First-principles data

Y2S3 (Pbcn)
functional: r²SCAN+rVV10
shear modulus: 29 GPa
tensile modulus: 77 GPa

LiMo2O6 (R3, #146)
functional: r²SCAN+rVV10
shear modulus: 90 GPa
tensile modulus: 213 GPa

LiIn3Ta2O6 (P63/mcm)
functional: r²SCAN+rVV10
shear modulus: 28 GPa
tensile modulus: 75 GPa

ZnAl3SiN5 (Cm, #8)
functional: r²SCAN
shear modulus: 126 GPa
tensile modulus: 315 GPa

Li2CuAs (P6_3/mmc, #194)
functional: r²SCAN
shear modulus: 42 GPa
tensile modulus: 100 GPa

Hf4NH5 (R3m, #160)
functional: r²SCAN
shear modulus: 50 GPa
tensile modulus: 138 GPa

Ca6As2Se3 (C2/m)
functional: r²SCAN+rVV10
shear modulus: 25 GPa
tensile modulus: 61 GPa

TiWO5 (P4/n, #85)
functional: r²SCAN+U
shear modulus: 36 GPa
tensile modulus: 82 GPa

Hf4Si3AsTe4 (P2_1/m, #11)
functional: r²SCAN
shear modulus: 30 GPa
tensile modulus: 72 GPa

La7Mg2N8 (P-3m1, #164)
functional: PBEsol
shear modulus: 53 GPa
tensile modulus: 140 GPa

RbKPt (Pnma, #62)
functional: r²SCAN+rVV10
shear modulus: 8 GPa
tensile modulus: 22 GPa

VMoH4 (P4/mmm, #123)
functional: r²SCAN
shear modulus: 86 GPa
tensile modulus: 219 GPa

KBa2AlTe4 (Pnma, #62)
functional: r²SCAN+rVV10
shear modulus: 10 GPa
tensile modulus: 27 GPa

AlMoO3 (P63/mmc)
functional: r²SCAN+U
shear modulus: 88 GPa
tensile modulus: 232 GPa

ZnAl3ON3 (P3m1)
functional: r²SCAN
shear modulus: 105 GPa
tensile modulus: 267 GPa

Cs2NaPd3IrTe6 (R-3m, #166)
functional: r²SCAN+rVV10
shear modulus: 17 GPa
tensile modulus: 43 GPa